First-principles data

r2SCAN gives C on Al's site next to Si on Al's site in α-Al2O3 (R-3c) (charge -1, C1 symmetry, local vibrational mode: the 4th highest of 5) a mode kinetic energy fraction on the defect C of 0.46, a squared amplitude of the normalised mass-weighted eigenvector on one O atom at a distance of 1.42 Å from the defect C of 0.17, a squared amplitude of the normalised mass-weighted eigenvector on one O atom at a distance of 1.45 Å from the defect C of 0.13, a mode kinetic energy fraction on the defect Si of 0.02 and a vibration angle of the defect's C atom with respect to the c-axis of 79 degrees.
PBEsol gives the band of the symmetric N-C stretch of CH3 bonded to N (one mode per cell) at the reacting site after the step O-H* + O-Hf(C5H5)(NMe2)2* → (O)2Hf(C5H5)(NMe2)* + HNMe2 (earlier: HfCp(NMe2)3 binds at O-H and loses NMe2 as HNMe2) on amorphous SiO2 with a surface OH density of 4.1 nm⁻² (cell covering 1.5 square nanometres) (remark: not checked against measurements; one small patch, and a learned potential made the glass; the product may have lower forms; rough, from few k-points) an IIR per cell (in-plane, x + y) of 96 km/mol.
dielectric-dependent range-separated hybrid r²SCAN gives a single-atom F adsorbate on free-standing puckered GeSe monolayer (remark: one charge is never the lowest in HSE06 (negative U); such values missed their lab check) a (0/1+) defect level above the top of the valence band of 1.14 eV, a donor ionization energy (0/1+) of 1.52 eV, an absolute (+1/0) transition level (vacuum level = 0) of -4.38 eV, an acceptor ionization energy (1-/0) of 0.94 eV, a (1-/0) defect level below the bottom of the conduction band of 1.72 eV and an absolute (0/-1) transition level (vacuum level = 0) of -4.58 eV.
r²SCAN molecular dynamics predicts that one impact of a neutral 25 eV Ar atom on clean monoclinic HfO2(-111) surface (75° off-normal incidence, trajectory 1.67 Å from Hf 0.9 Å beneath the top and 1.94 Å from O 0.4 Å beneath the top, 0 K substrate) (remark: the total energy wasn't well conserved; the error in the total energy is over a tenth of the energy lost; one trajectory, not a mean) has a residual kinetic energy of the retained atoms when the run ends at 235 fs of 0.97 eV, a final potential energy gain after 235 fs of 0.79 eV and an energy transferred to the surrounding solid, modelled by damping, over the full 235 fs trajectory of 0.30 eV.
r2SCAN gives a Zn atom (bonded to 4 O; 2.90 Å from the defect) at an O vacancy (charge 0; the missing O was bonded to 2 In and 2 Zn; nearest metals In at 1.5 Å, In at 2.0 Å, Zn at 2.5 Å, Zn at 2.9 Å and Zn at 3.0 Å) in amorphous In-Zn oxide (In:Zn = 1:3) (remark: such values missed their lab check; a learned potential made the glass; includes a lasting rearrangement of the glass) a zinc-67 quadrupolar coupling C_Q of -16.5 MHz and a quadrupolar asymmetry parameter ηQ of 0.81.
r²SCAN+rVV10 gives the reaction Zr* + 4 F* + H2O(g) → Zr vacancy + ZrF3(OH)(g) + HF(g) at a top Zr atom (originally bonded to 6 F; already out on the surface, 6.4 Å from its lattice site) on fluorinated m-ZrO2(-111) with 18.0 F/nm² (with surface reconstruction, 1.33 nm² surface cell) (remark: this method missed its lab check on which materials etch; the surface has many rebuilt forms, and lower ones may exist; the surface is metastable, as it has a lower form) an energy change of the overall reaction per etched atom of 3.05 eV.
r2SCAN gives an O atom (bonded to 4 Zn at 1.90 to 1.99 Å) in amorphous Ga-Zn-O with Ga:Zn = 1:5 (quenched sample no. 7, free of defects) (remark: such values missed their lab check; a learned potential made the glass) a ¹⁷O quadrupole coupling constant (C_Q) of 2.41 MHz and a quadrupolar asymmetry parameter ηQ of 0.78.
DD-r²SCAN gives Be on Al's site next to Ti on Al's site in wurtzite AlN (P63mc) (in its lowest form at each charge) (remark: not checked against measurements) a lowest eigenvalue of the elastic dipole tensor in charge state 0 (positive for lattice expansion) of -4.3 eV, an intermediate eigenvalue of the elastic dipole tensor in charge state 0 (positive for lattice expansion) of -1.5 eV and a highest principal component of the elastic dipole tensor, P_max (charge state 0, positive for expansion of the host) of -0.9 eV.
B3LYP-D4/C-PCM gives TS2, aqueous HF attack cleaving Nb-N in the cluster NbO(OH)2-NHNbO(OH)2 (oxidized surface of a nitride of Nb) (3 further explicit waters, etchant at 1 mol/L, a path on which the metal first binds the new group; at this point: H transfer) a niobium–nitrogen separation along the bond to the leaving group of 2.316 Å and a magnitude of the imaginary frequency ν‡ of 140 1/cm.
HSE06 on r²SCAN geometries gives an O atom (bonded to 1 In, 1 Ga and 1 Zn at 1.83 to 2.15 Å) (the higher in coupling of 2 such) in amorphous mixed oxide of indium, gallium and zinc in the atomic proportions 3:2:1 (quenched sample no. 7, free of defects) (remark: such values missed their lab check; a learned potential made the glass) a ¹⁷O quadrupole coupling constant (C_Q) of 6.11 MHz.
r²SCAN+rVV10 predicts that the band of the bend of CH bonded to two C and Ru (mixed with the bend of CH bonded to two C; the 2nd highest in wavenumber of 6 such; one mode per cell) at the reacting site after the step RuCp2 → Ru(C5H5)* + C5H5* on bare Al(111) (1.1 nm² cell) (remark: such values missed their lab check in r2SCAN+rVV10; the product may have lower forms) has a harmonic frequency ω of 1276 1/cm and a harmonic frequency with H replaced by D of 1000 1/cm.
r2SCAN gives the Pt–Sn complex (Pt_{Si}–Sn_{Si}) in silicon (minimum-energy configuration at every charge state) a relaxation volume in charge state -1 with the Fermi level at the valence band maximum of 10.1 Å3, a relaxation volume for q = -1, EF at the CBM of 12.9 Å3, a lowest (most negative or least positive) strain derivative of the formation energy among defect orientations, (001) biaxial tension, charge state -1, Fermi level at the valence band maximum of -132 meV/%, a biaxial strain coefficient of the defect formation energy ((001) plane, tensile positive), highest value over all orientations, charge state -1, Fermi energy at the valence-band edge of -50 meV/%, a lowest slope of formation energy vs. tensile strain among defect orientations, uniaxial stress along [110], charge -1, Fermi level at the valence band maximum of -132 meV/% and an upper limit over orientations of the formation energy vs. tensile strain slope, uniaxial stress along [110], charge -1, Fermi energy at the valence band edge of 9 meV/%.
r2SCAN gives the N–vacancy complex (N_{C}–V_{Si}) in 4H-silicon carbide (hexagonal C site plus cubic (k) Si site, M(q = 0) = 1 μ_B, M(q = -1) = 2 μ_B) (remark: may be a broken-symmetry spin state; such values missed their lab check) a reorganisation energy λ for q = 0, starting at the q = -1 equilibrium geometry of 0.24 eV, a dimensionless Huang–Rhys coupling constant S for the defect relaxing in charge state 0 from its charge -1 geometry of 3.4, an energy of the effective phonon mode at charge 0, 1D configuration coordinate for the 0/-1 transition of 58 meV, a reorganisation energy λ for q = -1, starting at the q = 0 equilibrium geometry of 0.24 eV, a dimensionless Huang–Rhys coupling constant S for the defect relaxing in charge state -1 from its charge 0 geometry of 3.4 and an energy of the effective phonon mode at charge -1, 1D configuration coordinate for the 0/-1 transition of 58 meV.
RPBE gives Sn_3 cluster adsorbed on Rh(111) (minimum-energy configuration found, non-reacted with the surface) (remark: the same calculation in r2SCAN+rVV10 missed its lab check) an energy gain per atom on clustering of isolated adatoms (positive if clustering is favorable) of 0.04 eV, an energy to remove one atom from the cluster as an isolated adatom of 0.05 eV and an energy released per atom on forming the adsorbed cluster from free gas-phase atoms (positive if exothermic) of 4.12 eV.
r²SCAN+rVV10//rev-vdW-DF2 gives NH3* → NH2* + H* on Mo(321) already carrying 3.0 × 10¹⁴ (CH3)3CN/cm² (1.67 nm² of surface per periodic cell) (remark: not checked against measurements; the layer rearranges into a lower form than its reference; the layer has a lower arrangement that the search missed; the search may have missed a lower arrangement of the layer) a ΔE_rxn (species adsorbed separately) of -1.57 eV.
r²SCAN-D4//ωB97X-D3(BJ) predicts that the gas-phase oxidative addition Rh(Me-amd)(CO) + CH4 → RhH(Me-amd)(CH3)(CO) (Me-amd: N,N'-dimethylacetamidinate) (remark: the same calculation in ωB97M-V missed its lab check on activation energies) has an enthalpic barrier at 298 K from infinitely separated reactants along the singlet reaction path of -36.2 kJ mol⁻¹.